First-principles data

4H-silicon carbide, Mo$_\text{i}$, M$_{tot}$ = 3 μ_B at q = +3, M$_{tot}$ = 2 μ_B at q = +2 by HISS + one-dimensional multiphonon theory with HSE06 coupling (remark: the spin is unsure; the repulsion is overstated; such values missed their lab check badly, and real capture can be far faster) -> hole trapping cross-section at room temperature, direct multiphonon mechanism, trap charge +2 before capture 9.5e-21 cm²
wurtzite gallium(III) nitride, O$_\text{i}$, spin state with total moment 1 μB for defect charge -1 and 0 μB for defect charge -2, metastable form of the defect at charge -2 by DD-r²SCAN + one-dimensional multiphonon theory with HSE06 coupling (remark: one charge is never the lowest (negative U); from an extrapolated curve; other routes probably dominate; depends on where the coupling is taken; such values missed their lab check badly, and real capture can be far faster) -> hole trapping cross-section at room temperature, direct multiphonon mechanism, trap charge -2 before capture 1.2e-21 cm²
diamond cubic silicon in Fd-3m, #227, V$_\text{Si}$-Ga$_\text{Si}$ associate, M$_{tot}$ = 1 μ_B at q = 0, M$_{tot}$ = 2 μ_B at q = -1 by HISS + one-dimensional multiphonon theory with HSE06 coupling (remark: the spin is unsure; such values missed their lab check badly, and real capture can be far faster) -> direct multiphonon electron capture cross-section at room temperature, charge state 0 5.3e-17 cm²
β-Si3N4 in P63/m, Si on N's site next to a vacancy of N, on the N site with 3 Si neighbours at a mean 1.73 Å and the N site with 3 Si neighbours at a mean 1.74 Å, net spin 0 μB at charge +2 and 1 μB at charge +1, in a metastable form at charge +2 by r²SCAN + one-dimensional multiphonon theory with HSE06 coupling (remark: depends on where the coupling is taken; such values missed their lab check badly, and real capture can be far faster) -> hole trapping cross-section at room temperature, direct multiphonon mechanism, trap charge +1 before capture 1.2e-18 cm²
monoclinic HfO2 in P21/c, La on Hf's site next to a vacancy of O, on the O site with 3 Hf neighbours at a mean 2.08 Å, net spin 0 μB at charge -1 and 1 μB at charge -2 by r²SCAN + one-dimensional multiphonon theory with HSE06 coupling (remark: one charge would lose its carrier to a band; such values missed their lab check badly, and real capture can be far faster) -> direct multiphonon electron capture cross-section at room temperature, charge state -1 5.8e-20 cm²
IGZO (InGaZnO$_{4}$) in P2/m, #10, O$_\text{i}$, ordered cations, spin moment of 1 μB in the -1 charge state and 0 μB in the -2 charge state by HISS + one-dimensional multiphonon theory with HSE06 coupling (remark: one charge is never the lowest (negative U); such values missed their lab check badly, and real capture can be far faster) -> direct multiphonon electron capture cross-section at room temperature, charge state -1 1.9e-17 cm²
α-quartz silicon dioxide, P$_\text{Si}$, M$_{tot}$ = 0 μ_B at q = +1, M$_{tot}$ = 1 μ_B at q = 0 by HSE06 + one-dimensional multiphonon theory (remark: one charge is never the lowest (negative U); from an extrapolated curve; other routes probably dominate; such values missed their lab check badly, and real capture can be far faster) -> direct multiphonon electron capture cross-section at room temperature, charge state +1 1.4e-19 cm², direct multiphonon electron capture cross-section at 150 K, charge state +1 2e-23 cm², direct multiphonon electron capture cross-section at 450 K, charge state +1 1.1e-17 cm², electron trapping coefficient at room temperature via direct multiphonon emission, trap charge state +1 prior to capture 2.4e-12 cm³/s, E$_{a}$ of the electron capture cross section around 300 K, defect initially in charge state +1 0.31 eV
corundum (aluminium oxide), Cr$_\text{Al}$, M$_{tot}$ = 4 μ_B at q = -1, M$_{tot}$ = 5 μ_B at q = -2 by HISS + one-dimensional multiphonon theory with HSE06 coupling (remark: other routes probably dominate; such values missed their lab check badly, and real capture can be far faster) -> direct multiphonon electron capture cross-section at room temperature, charge state -1 3.7e-21 cm²
wurtzite aluminum nitride in P6$_{3}$mc, #186, Ca$_\text{Al}$, M$_{tot}$ = 2 μ_B at q = +1, M$_{tot}$ = 1 μ_B at q = 0 by r²SCAN + one-dimensional multiphonon theory with HSE06 coupling (remark: such values missed their lab check badly, and real capture can be far faster) -> hole trapping cross-section at room temperature, direct multiphonon mechanism, trap charge 0 before capture 2.9e-16 cm²